Relaxed structures from a DFT study of interstitial B at the C core of the Frank partial of vacancy type in SiC (P63mc)

They can include metastable forms and reference structures, such as a clean host or a free molecule. Learned potentials proposed many of the starting structures, and made any amorphous part.

The host after the guest has left (360 C and 360 Si atoms), relaxed in r2SCAN:
720
Lattice="15.9459 -19.0004 0.0069 16.0182 19.0004 0.1043 0 0 12.3107" pbc="T T T"
Si 17.694 -13.535 0.038
C 17.711 -11.619 0.046
Si 15.938 -10.963 0.033
C 15.941 -9.071 0.039
C 14.214 -6.497 0.035
Si 3.501 0.338 0.018
C 3.544 2.278 0.028
Si 21.258 -10.86 0.064
C 21.256 -8.978 0.064
Si 19.476 -8.421 0.058
Si 24.803 -8.038 0.069
C 19.491 -6.537 0.067
Si 15.997 -5.931 0.054
Si 21.245 -5.859 0.074
C 16.054 -4.062 0.073
C 21.265 -3.994 0.087
Si 12.584 -3.353 0.054
Si 17.814 -3.436 0.088
C 17.897 -1.564 0.117
C 12.765 -1.531 0.088
Si 11.075 -0.882 0.079
Si 16.159 -0.938 0.106
Si 21.367 -0.911 0.136
C 11.153 0.914 0.095
C 16.134 0.927 0.129
Si 9.377 1.089 0.097
Si 14.397 1.544 0.11
C 8.984 2.886 0.085
Si 5.338 3.021 0.064
C 14.288 3.404 0.101
C 19.486 3.423 0.132
Si 10.74 3.75 0.09
Si 21.241 3.99 0.137
Si 16.027 4.054 0.111
C 5.342 4.952 0.056
C 10.685 5.604 0.084
Si 7.099 5.77 0.07
C 16.006 5.929 0.101
C 21.269 5.85 0.107
Si 12.456 6.372 0.09
Si 17.766 6.573 0.105
C 7.121 7.671 0.067
C 12.468 8.25 0.084
C 17.768 8.467 0.094
Si 10.66 8.68 0.076
Si 15.992 9.08 0.089
C 10.666 10.561 0.067
Si 19.538 1.552 0.188
C 21.273 0.918 0.282
C 7.508 -0.238 0.935
C 25.256 0.462 1.36
C 16.753 -16.739 1.544
C 13.223 -14.038 1.535
C 9.727 -11.107 1.533
C 7.948 -8.399 1.516
Si 11.524 -8.163 1.542
C 11.543 -6.286 1.543
C 6.184 -5.661 1.518
Si 7.991 -5.21 1.514
C 8.017 -3.267 1.5
C 2.653 -2.878 1.513
Si 4.498 -2.262 1.524
Si 24.235 -1.103 1.543
C 4.41 -0.3 1.548
Si 0.744 0.335 1.515
Si 27.178 0.53 1.508
C 18.596 -14.171 1.58
Si 15.02 -13.483 1.555
Si 20.376 -13.459 1.6
C 15.039 -11.567 1.568
C 20.39 -11.547 1.603
Si 18.598 -10.973 1.59
Si 13.284 -10.827 1.554
C 18.6 -9.08 1.593
C 13.274 -8.939 1.56
C 23.928 -8.741 1.608
Si 16.833 -8.45 1.583
Si 22.123 -8.295 1.606
C 16.857 -6.564 1.593
C 22.126 -6.429 1.612
Si 18.621 -5.931 1.607
Si 13.36 -5.846 1.572
Si 23.874 -5.707 1.605
C 18.663 -4.06 1.624
C 13.43 -3.998 1.591
C 23.852 -3.887 1.601
Si 15.209 -3.424 1.612
Si 20.41 -3.4 1.632
Si 9.854 -3.017 1.553
Si 25.505 -2.976 1.601
C 29.111 -2.935 1.591
C 15.316 -1.56 1.641
C 10.039 -1.184 1.591
Si 13.595 -0.927 1.634
C 30.866 -0.303 1.596
C 8.864 -0.04 1.551
C 6.254 2.481 1.605
C 27.354 2.519 1.592
Si 2.627 2.908 1.562
Si 29.174 3.027 1.618
Si 8.013 3.334 1.622
C 11.674 3.311 1.636
Si 23.869 3.798 1.584
Si 13.406 3.984 1.641
C 8.015 5.234 1.613
C 23.926 5.643 1.601
C 13.367 5.835 1.632
C 18.635 5.933 1.648
Si 25.747 5.998 1.621
Si 9.769 6.097 1.621
Si 15.121 6.534 1.638
Si 20.41 6.509 1.643
C 9.795 7.98 1.616
Si 7.981 8.382 1.608
C 15.123 8.421 1.629
C 20.415 8.392 1.631
Si 23.991 8.714 1.622
Si 13.329 8.938 1.623
Si 18.656 9.082 1.631
C 13.322 10.839 1.612
C 18.648 10.984 1.623
Si 11.514 11.296 1.606
Si 22.213 11.42 1.626
Si 16.865 11.639 1.618
C 11.502 13.212 1.598
C 16.854 13.565 1.61
Si 13.223 14.087 1.597
Si 18.656 14.191 1.617
Si 14.969 16.757 1.596
C 20.505 -1.541 1.668
Si 18.747 -0.936 1.663
C 13.593 0.917 1.658
C 18.698 0.929 1.715
Si 11.857 1.495 1.656
Si 16.96 1.561 1.676
C 16.89 3.437 1.655
C 22.084 3.36 1.681
Si 18.635 4.056 1.666
Si 6.116 0.555 1.866
Si 22.164 1.516 1.862
Si 24.473 1.274 2.843
C 8.863 -5.996 3.035
C 14.024 -16.69 3.054
Si 15.852 -16.089 3.081
C 15.9 -14.164 3.096
Si 17.696 -13.537 3.118
Si 12.374 -13.302 3.073
C 17.712 -11.621 3.126
C 12.382 -11.391 3.089
Si 15.939 -10.964 3.111
Si 21.259 -10.864 3.146
Si 10.637 -10.583 3.074
C 15.942 -9.071 3.117
C 21.256 -8.98 3.143
C 10.611 -8.698 3.077
Si 14.186 -8.373 3.103
Si 19.477 -8.422 3.136
Si 24.803 -8.039 3.147
Si 8.86 -7.88 3.051
C 14.215 -6.498 3.111
C 19.491 -6.538 3.145
C 24.807 -6.168 3.144
Si 15.997 -5.931 3.131
Si 10.687 -5.602 3.076
Si 26.528 -5.269 3.143
Si 5.336 -4.941 3.062
C 16.054 -4.063 3.15
C 10.75 -3.74 3.087
Si 12.583 -3.358 3.126
Si 23.001 -3.313 3.138
C 26.499 -3.34 3.138
C 5.378 -2.978 3.074
Si 28.159 -2.335 3.124
C 23.164 -1.417 3.111
C 1.658 -0.312 3.058
C 28.05 -0.272 3.074
Si 3.466 0.327 3.084
Si 29.942 0.357 3.128
C 3.545 2.275 3.107
Si 5.338 3.04 3.146
C 24.688 3.091 3.105
Si 26.534 3.321 3.136
C 5.343 4.955 3.144
Si 23.068 6.324 3.149
C 7.122 7.668 3.147
C 10.666 10.56 3.146
C 14.153 13.493 3.139
Si 15.936 14.191 3.146
C 15.903 16.12 3.139
Si 21.245 -5.859 3.152
C 21.264 -3.994 3.165
Si 17.813 -3.436 3.166
Si 7.25 -2.578 3.207
C 17.895 -1.564 3.196
C 12.736 -1.531 3.158
Si 11.031 -0.902 3.152
Si 16.157 -0.938 3.186
Si 21.368 -0.911 3.215
C 11.027 0.89 3.174
C 16.133 0.927 3.213
Si 9.195 0.962 3.15
Si 14.396 1.543 3.198
C 8.954 2.835 3.155
C 14.288 3.403 3.183
C 19.486 3.422 3.21
Si 10.715 3.726 3.168
Si 21.241 3.99 3.215
Si 16.026 4.054 3.191
C 26.593 5.242 3.158
C 10.675 5.59 3.162
Si 7.104 5.767 3.153
C 21.269 5.85 3.184
C 16.005 5.928 3.18
Si 12.449 6.365 3.168
Si 17.766 6.573 3.183
C 12.466 8.246 3.162
C 23.073 8.196 3.158
C 17.768 8.466 3.172
Si 10.659 8.678 3.155
Si 21.321 8.954 3.166
Si 15.991 9.079 3.167
C 21.309 10.844 3.161
C 15.979 10.983 3.157
Si 14.179 11.551 3.15
Si 19.547 11.594 3.162
C 19.545 13.518 3.158
Si 17.726 16.76 3.152
Si 19.538 1.552 3.267
C 21.274 0.918 3.36
Si 6.143 0.4 4.265
C 25.257 0.462 4.437
C 16.758 -16.742 4.624
C 13.223 -14.039 4.612
Si 15.02 -13.484 4.632
C 15.039 -11.568 4.645
C 9.729 -11.111 4.611
Si 13.285 -10.83 4.632
C 13.276 -8.941 4.637
C 7.951 -8.411 4.594
Si 11.526 -8.17 4.619
C 11.547 -6.293 4.619
Si 13.361 -5.848 4.648
C 6.182 -5.699 4.595
Si 8.02 -5.347 4.591
C 8.088 -3.526 4.586
Si 9.879 -3.098 4.64
C 2.627 -2.891 4.588
Si 4.455 -2.285 4.599
Si 24.235 -1.103 4.62
C 4.4 -0.332 4.609
Si 0.758 0.333 4.602
Si 27.178 0.53 4.585
Si 2.633 2.901 4.645
C 18.598 -14.176 4.661
Si 20.381 -13.471 4.69
C 20.391 -11.554 4.686
Si 18.6 -10.976 4.669
C 18.601 -9.082 4.671
C 23.929 -8.744 4.686
Si 16.834 -8.451 4.661
Si 22.124 -8.296 4.684
C 16.857 -6.565 4.671
C 22.127 -6.43 4.689
Si 18.621 -5.932 4.685
Si 23.874 -5.708 4.683
C 18.662 -4.061 4.702
C 13.431 -4.001 4.666
C 23.853 -3.888 4.678
Si 15.208 -3.425 4.688
Si 20.41 -3.401 4.71
Si 25.505 -2.976 4.678
C 29.111 -2.935 4.669
C 15.304 -1.56 4.716
C 20.504 -1.541 4.746
C 10.041 -1.258 4.693
C 7.444 -0.928 4.66
Si 13.577 -0.932 4.706
Si 18.746 -0.935 4.741
C 30.873 -0.303 4.678
C 8.801 -0.232 4.693
C 13.554 0.913 4.725
Si 11.801 1.477 4.72
C 6.287 2.371 4.671
C 27.354 2.519 4.67
Si 29.174 3.027 4.696
Si 8.011 3.295 4.692
C 11.659 3.297 4.71
C 16.89 3.437 4.733
Si 23.869 3.798 4.662
Si 13.394 3.976 4.717
Si 18.635 4.056 4.744
C 8.017 5.211 4.69
C 23.925 5.642 4.678
C 13.361 5.829 4.709
C 18.635 5.932 4.725
Si 25.747 5.995 4.698
Si 9.766 6.087 4.699
Si 15.117 6.531 4.715
Si 20.41 6.508 4.721
C 9.795 7.974 4.694
Si 7.981 8.378 4.687
C 15.121 8.419 4.707
C 20.416 8.39 4.709
Si 23.991 8.707 4.7
Si 13.327 8.936 4.7
Si 18.656 9.081 4.71
C 13.322 10.837 4.69
C 18.648 10.981 4.702
Si 11.515 11.295 4.684
Si 22.204 11.399 4.704
Si 16.864 11.636 4.696
C 11.502 13.211 4.676
C 16.85 13.559 4.688
Si 13.223 14.086 4.675
Si 18.649 14.183 4.695
Si 14.97 16.757 4.675
C 18.698 0.929 4.794
Si 16.96 1.561 4.755
C 22.084 3.36 4.759
Si 22.165 1.516 4.939
Si 24.473 1.274 5.92
Si 7.25 -2.546 5.98
C 14.024 -16.69 6.131
Si 8.867 -7.906 6.141
C 8.88 -6.041 6.128
Si 5.339 -4.943 6.129
C 5.378 -2.983 6.117
C 1.697 -0.311 6.142
Si 15.852 -16.089 6.158
C 15.899 -14.165 6.173
Si 17.695 -13.539 6.194
Si 12.374 -13.303 6.151
C 17.711 -11.623 6.203
C 12.384 -11.394 6.167
Si 15.938 -10.965 6.189
Si 21.262 -10.866 6.222
Si 10.64 -10.589 6.153
C 15.942 -9.072 6.195
C 21.258 -8.983 6.221
C 10.618 -8.708 6.157
Si 14.187 -8.374 6.182
Si 19.478 -8.424 6.214
Si 24.803 -8.039 6.225
C 14.214 -6.498 6.19
C 19.491 -6.539 6.223
C 24.807 -6.168 6.221
Si 15.996 -5.932 6.209
Si 21.246 -5.86 6.229
Si 10.696 -5.623 6.162
Si 26.528 -5.269 6.221
C 16.052 -4.062 6.227
C 21.264 -3.995 6.243
C 10.769 -3.767 6.177
Si 12.592 -3.367 6.208
Si 17.812 -3.436 6.243
Si 23.001 -3.314 6.215
C 26.498 -3.34 6.216
Si 28.159 -2.335 6.202
C 12.74 -1.54 6.243
C 23.165 -1.418 6.189
Si 11.035 -0.921 6.237
C 28.049 -0.272 6.151
Si 3.543 0.331 6.169
Si 29.942 0.357 6.204
C 3.559 2.261 6.185
C 8.944 2.809 6.238
Si 5.368 2.944 6.217
C 24.688 3.091 6.183
Si 26.534 3.321 6.214
Si 10.706 3.716 6.244
C 5.359 4.904 6.217
C 26.593 5.241 6.237
C 10.672 5.583 6.239
Si 7.106 5.747 6.228
Si 23.068 6.323 6.228
Si 12.446 6.362 6.245
C 7.123 7.657 6.224
C 12.465 8.243 6.239
C 23.074 8.194 6.239
Si 10.658 8.676 6.232
Si 21.321 8.95 6.248
Si 15.991 9.077 6.245
C 10.666 10.559 6.223
C 21.307 10.838 6.244
C 15.978 10.982 6.235
Si 14.179 11.55 6.228
Si 19.547 11.592 6.24
C 14.153 13.493 6.217
C 19.545 13.516 6.233
Si 15.936 14.191 6.224
C 15.903 16.121 6.218
Si 17.727 16.761 6.232
C 17.89 -1.563 6.272
Si 16.15 -0.938 6.261
Si 21.369 -0.911 6.292
Si 9.173 0.924 6.257
C 11.004 0.873 6.255
C 16.12 0.927 6.284
Si 14.377 1.539 6.266
Si 19.541 1.553 6.344
C 14.282 3.4 6.256
C 19.487 3.422 6.287
Si 21.242 3.99 6.292
Si 16.023 4.052 6.266
C 21.269 5.85 6.263
C 16.003 5.926 6.257
Si 17.765 6.571 6.261
C 17.767 8.465 6.25
C 21.276 0.917 6.437
C 25.257 0.462 7.514
Si 8.014 -5.299 7.63
C 8.076 -3.438 7.555
C 16.759 -16.742 7.698
C 18.599 -14.179 7.734
C 13.223 -14.039 7.69
Si 15.02 -13.484 7.71
C 15.039 -11.568 7.723
C 9.729 -11.111 7.69
Si 18.601 -10.979 7.744
Si 13.285 -10.83 7.71
C 18.602 -9.084 7.748
C 13.277 -8.942 7.716
Si 16.834 -8.452 7.738
C 7.949 -8.414 7.679
Si 11.528 -8.171 7.702
C 16.857 -6.565 7.748
C 11.55 -6.295 7.707
Si 13.362 -5.849 7.73
C 6.187 -5.686 7.668
Si 9.881 -3.085 7.704
C 2.64 -2.886 7.662
C 29.111 -2.935 7.747
Si 4.48 -2.281 7.664
Si 24.235 -1.103 7.698
C 4.425 -0.326 7.736
Si 0.757 0.333 7.669
Si 27.178 0.53 7.663
C 27.354 2.519 7.747
Si 2.636 2.9 7.718
Si 23.869 3.798 7.74
Si 20.384 -13.48 7.751
C 20.392 -11.56 7.755
C 23.929 -8.745 7.763
Si 22.125 -8.296 7.761
C 22.127 -6.43 7.767
Si 18.621 -5.932 7.762
Si 23.874 -5.707 7.76
C 18.662 -4.061 7.779
C 13.433 -4.002 7.751
C 23.853 -3.888 7.756
Si 15.209 -3.425 7.769
Si 20.409 -3.401 7.787
Si 25.505 -2.976 7.756
C 15.305 -1.56 7.795
C 20.504 -1.541 7.822
C 10.052 -1.252 7.79
Si 13.578 -0.932 7.787
Si 18.746 -0.935 7.816
C 30.872 -0.303 7.751
C 8.82 -0.231 7.832
C 13.55 0.912 7.801
Si 11.794 1.474 7.795
Si 16.962 1.561 7.825
C 6.294 2.363 7.782
Si 29.174 3.027 7.773
Si 8.017 3.29 7.781
C 11.657 3.294 7.784
C 16.891 3.437 7.807
C 22.084 3.36 7.837
Si 13.394 3.975 7.791
Si 18.636 4.056 7.82
C 8.019 5.206 7.771
C 23.925 5.642 7.757
C 13.36 5.828 7.786
C 18.635 5.932 7.803
Si 25.747 5.995 7.777
Si 9.766 6.086 7.776
Si 15.117 6.531 7.792
Si 20.41 6.508 7.8
C 9.795 7.973 7.771
Si 7.981 8.377 7.761
C 15.121 8.419 7.785
C 20.416 8.39 7.79
Si 23.991 8.706 7.783
Si 13.327 8.935 7.777
Si 18.656 9.081 7.788
C 13.322 10.837 7.767
C 18.648 10.982 7.78
Si 11.514 11.295 7.761
Si 22.209 11.404 7.781
Si 16.864 11.637 7.773
C 11.502 13.211 7.754
C 16.852 13.561 7.765
Si 13.222 14.086 7.753
Si 18.653 14.186 7.769
Si 14.969 16.756 7.752
C 18.699 0.929 7.866
Si 22.165 1.516 8.017
C 7.481 -0.82 8.07
Si 6.125 0.434 8.212
Si 7.255 -2.565 8.983
Si 24.473 1.274 8.998
C 14.024 -16.69 9.208
Si 15.852 -16.089 9.234
C 15.899 -14.164 9.25
Si 12.373 -13.301 9.229
C 12.382 -11.391 9.245
Si 10.636 -10.582 9.232
C 10.61 -8.697 9.236
Si 8.859 -7.877 9.215
C 8.861 -5.989 9.198
Si 10.688 -5.605 9.242
Si 5.34 -4.936 9.203
C 5.388 -2.971 9.186
C 1.66 -0.314 9.219
C 28.05 -0.272 9.228
Si 17.695 -13.538 9.269
C 17.712 -11.621 9.279
Si 15.938 -10.964 9.266
Si 21.26 -10.865 9.296
C 15.942 -9.072 9.273
C 21.257 -8.981 9.296
Si 14.186 -8.373 9.26
Si 19.477 -8.423 9.291
Si 24.803 -8.039 9.302
C 14.215 -6.498 9.271
C 19.491 -6.538 9.3
C 24.807 -6.168 9.299
Si 15.997 -5.932 9.288
Si 21.245 -5.859 9.307
Si 26.528 -5.269 9.299
C 16.054 -4.063 9.306
C 21.264 -3.995 9.32
C 10.755 -3.746 9.259
Si 12.587 -3.36 9.288
Si 17.813 -3.436 9.321
Si 23.001 -3.313 9.292
C 26.499 -3.34 9.294
Si 28.159 -2.335 9.28
C 17.895 -1.564 9.348
C 12.742 -1.534 9.329
C 23.164 -1.417 9.266
Si 11.038 -0.908 9.329
Si 16.158 -0.938 9.336
Si 3.468 0.323 9.257
Si 29.943 0.357 9.281
Si 14.397 1.542 9.331
C 3.548 2.268 9.266
C 8.954 2.82 9.327
Si 5.349 3.009 9.306
C 24.688 3.091 9.261
Si 26.534 3.321 9.292
C 14.288 3.403 9.329
Si 10.716 3.723 9.323
Si 16.027 4.054 9.342
C 5.349 4.935 9.293
C 26.593 5.242 9.315
C 10.675 5.587 9.317
Si 7.105 5.76 9.302
C 21.269 5.85 9.341
C 16.005 5.928 9.334
Si 23.068 6.325 9.308
Si 12.449 6.365 9.323
Si 17.766 6.573 9.338
C 7.122 7.664 9.299
C 12.466 8.245 9.317
C 23.073 8.196 9.321
C 17.768 8.466 9.328
Si 10.659 8.677 9.309
Si 21.321 8.955 9.326
Si 15.991 9.079 9.322
C 10.666 10.56 9.3
C 21.31 10.846 9.322
C 15.979 10.983 9.313
Si 14.179 11.551 9.305
Si 19.548 11.595 9.317
C 14.153 13.493 9.294
C 19.548 13.521 9.31
Si 15.936 14.19 9.301
C 15.903 16.119 9.295
Si 17.726 16.758 9.305
Si 21.367 -0.911 9.369
Si 9.192 0.945 9.402
C 11.023 0.886 9.351
C 16.134 0.927 9.354
Si 19.539 1.552 9.42
C 19.486 3.422 9.364
Si 21.241 3.99 9.37
C 21.274 0.918 9.514
C 8.043 -3.345 10.643
C 25.257 0.462 10.592
C 6.183 -5.667 10.747
Si 7.998 -5.242 10.712
C 2.64 -2.887 10.737
Si 4.472 -2.275 10.743
Si 6.137 0.449 10.66
Si 27.178 0.53 10.74
C 16.754 -16.74 10.777
C 18.596 -14.172 10.812
C 13.223 -14.038 10.768
Si 15.02 -13.483 10.787
Si 20.376 -13.461 10.832
C 15.039 -11.567 10.801
C 20.389 -11.548 10.832
C 9.727 -11.106 10.768
Si 18.598 -10.974 10.821
Si 13.284 -10.827 10.787
C 18.6 -9.08 10.826
C 13.273 -8.938 10.794
C 23.928 -8.742 10.84
Si 16.834 -8.45 10.816
C 7.95 -8.394 10.756
Si 22.123 -8.295 10.838
Si 11.523 -8.162 10.779
C 16.857 -6.564 10.826
C 22.126 -6.429 10.844
C 11.541 -6.285 10.785
Si 18.621 -5.931 10.84
Si 13.359 -5.846 10.808
Si 23.874 -5.707 10.838
C 13.429 -3.999 10.828
C 23.852 -3.887 10.833
Si 15.21 -3.425 10.846
Si 9.865 -3.041 10.787
Si 25.505 -2.976 10.833
C 29.112 -2.935 10.825
Si 24.235 -1.103 10.775
C 4.383 -0.325 10.802
C 30.867 -0.303 10.831
Si 0.747 0.334 10.756
C 27.354 2.519 10.825
Si 2.627 2.907 10.798
Si 23.869 3.798 10.818
C 8.015 5.227 10.846
C 23.926 5.643 10.835
C 9.795 7.979 10.848
Si 7.981 8.381 10.839
C 13.323 10.839 10.845
Si 11.515 11.296 10.839
C 11.502 13.212 10.831
C 16.852 13.562 10.842
Si 13.223 14.087 10.83
Si 18.653 14.187 10.847
Si 14.971 16.757 10.831
C 18.663 -4.06 10.857
Si 20.41 -3.4 10.865
C 15.318 -1.561 10.871
C 20.505 -1.541 10.9
C 10.04 -1.209 10.885
Si 13.598 -0.928 10.861
Si 18.747 -0.936 10.895
C 13.598 0.916 10.866
C 18.698 0.928 10.945
Si 11.865 1.498 10.856
Si 16.96 1.561 10.904
C 6.279 2.419 10.867
Si 29.174 3.027 10.851
Si 8.015 3.323 10.856
C 11.676 3.312 10.857
C 16.89 3.437 10.885
C 22.084 3.36 10.914
Si 13.408 3.985 10.867
Si 18.635 4.056 10.898
C 13.367 5.836 10.864
C 18.635 5.933 10.88
Si 25.747 5.998 10.855
Si 9.769 6.095 10.853
Si 15.122 6.535 10.87
Si 20.41 6.51 10.877
C 15.123 8.422 10.862
C 20.416 8.393 10.867
Si 23.992 8.717 10.86
Si 13.329 8.938 10.854
Si 18.656 9.083 10.865
C 18.649 10.984 10.857
Si 22.21 11.419 10.859
Si 16.864 11.638 10.851
C 8.844 -0.12 11.023
Si 22.164 1.516 11.095
C 7.468 -0.568 11.726
Si 7.223 -2.528 12.148
Si 24.473 1.274 12.075
C 14.022 -16.689 12.286
Si 15.85 -16.087 12.312
C 15.899 -14.163 12.328
Si 12.373 -13.3 12.307
C 12.38 -11.388 12.322
Si 10.634 -10.577 12.309
C 10.604 -8.688 12.313
Si 14.186 -8.372 12.337
Si 8.853 -7.853 12.295
C 8.847 -5.946 12.282
Si 10.682 -5.587 12.318
Si 5.335 -4.928 12.286
C 10.742 -3.727 12.334
C 5.376 -2.965 12.275
C 23.164 -1.417 12.344
C 1.673 -0.307 12.297
C 28.047 -0.272 12.306
C 24.688 3.091 12.338
C 24.806 -6.167 12.377
Si 26.528 -5.269 12.376
Si 23.001 -3.313 12.37
C 26.498 -3.34 12.371
Si 28.159 -2.335 12.357
Si 29.938 0.357 12.359
Si 26.534 3.322 12.37
C 26.593 5.242 12.392
Si 23.068 6.326 12.383
C 23.073 8.198 12.393
Si 21.321 8.959 12.402
C 21.311 10.853 12.399
C 15.979 10.985 12.391
Si 14.179 11.552 12.383
Si 19.548 11.598 12.396
C 14.155 13.494 12.372
C 19.546 13.524 12.389
Si 15.938 14.193 12.379
C 15.909 16.122 12.373
Si 17.735 16.766 12.387
